Task: estimate the hybrid DFT (HSE06) result for NbWMo6 [P4/mmm] (remark: doubtful: it includes the strain energy of another functional's geometry).
Answer: heat of formation -0.06 eV per atom

Q: What does DFT (PBEsol) give for HgBe<sub>4</sub>SSe<sub>4</sub> [R3m]?
A: The heat of formation is -0.64 eV per atom.

Q: What does hybrid DFT (HSE06) give for ordered K<sub>0.5</sub>Na<sub>0.5</sub>BaBr<sub>3</sub> [R3]?
A: The heat of formation is -2.20 eV per atom.

Q: What does optB86b-vdW give for Ti4NO [I41md] (remark: doubtful: it includes the strain energy of another functional's geometry)?
A: The heat of formation is -1.71 eV per atom.

Q: What does PBE+U give for La<sub>2</sub>CoCrO<sub>6</sub> [R-3]?
A: The heat of formation is -2.89 eV per atom.

Task: estimate the RPA@r2SCAN result for ZrRuFePb [F-43m].
Answer: heat of formation -0.13 eV per atom

Q: What does hybrid DFT (HSE06) give for V<sub>9</sub>Cr<sub>4</sub> [R-3m] (remark: doubtful: it includes the strain energy of another functional's geometry)?
A: The heat of formation is 0.61 eV per atom.

Task: estimate the BEEF-vdW result for RbCuSi2 [P42/mmc].
Answer: heat of formation 0.51 eV per atom

Task: estimate the MACE-MPA-0 (machine-learned potential) result for HfZrGeO<sub>6</sub> [I4mm].
Answer: heat of formation -2.72 eV per atom

Task: estimate the hybrid DFT (HSE06) result for AlAsO<sub>4</sub> [Cmcm].
Answer: heat of formation -2.05 eV per atom
Experiment gives AlAsO4 (P3121) a formation enthalpy of -1431.1 kJ/mol (298.15 K).

Q: What does DFT (PBEsol) give for Au<sub>2</sub>AgCu<sub>2</sub>Ga<sub>2</sub> [C2/m]?
A: The heat of formation is -0.11 eV per atom.

Task: estimate the DFT (PBEsol) result for Nb<sub>2</sub>SbO<sub>7</sub>F [Cmmm].
Answer: heat of formation -2.41 eV per atom

Task: estimate the hybrid DFT (HSE06) result for V<sub>2</sub>Co<sub>3</sub> [Cmcm].
Answer: heat of formation 0.30 eV per atom

Task: estimate the SevenNet-l3i5 (machine-learned potential) result for Y<sub>2</sub>Pt<sub>4</sub>PbGa [P-31m].
Answer: heat of formation -0.93 eV per atom

Task: estimate the PET-OMat-S (machine-learned potential) result for Sr4Ag3Sn [Pmm2].
Answer: heat of formation -0.39 eV per atom

Q: What does optB88-vdW give for Ba<sub>3</sub>SrAu<sub>2</sub>O [Cmmm] (remark: doubtful: it includes the strain energy of another functional's geometry)?
A: The heat of formation is -1.26 eV per atom.

Q: What does hybrid DFT (HSE06) give for Al<sub>6</sub>N<sub>5</sub>As [R3]?
A: The heat of formation is -1.16 eV per atom.

Task: estimate the rVV10 result for ZrMoSe4 [Cm].
Answer: heat of formation -0.79 eV per atom

Task: estimate the DFT (PBEsol) result for La<sub>3</sub>AuGa<sub>5</sub> [P-62m].
Answer: heat of formation -0.65 eV per atom

Task: estimate the rev-vdW-DF2 result for H<sub>4</sub>GeNCl<sub>3</sub> [R3] (remark: doubtful: it relaxed to a cell whose proportions differ from the given one's by over 8%).
Answer: heat of formation -0.75 eV per atom

Task: estimate the optPBE-vdW result for LaIrAl [P-62m] (remark: doubtful: it includes the strain energy of another functional's geometry).
Answer: heat of formation -0.85 eV per atom

Q: What does PET-OMAD-S (machine-learned potential) give for MgHg4STe4 [Imm2]?
A: The heat of formation is -0.32 eV per atom.

Q: What does WC give for BaZnCu<sub>2</sub>P<sub>2</sub> [P-3m1] (remark: doubtful: it includes the strain energy of another functional's geometry)?
A: The heat of formation is -0.45 eV per atom.

Q: What does DFT (r2SCAN) give for K2Ga2O2TeS [Pmm2]?
A: The heat of formation is -1.23 eV per atom.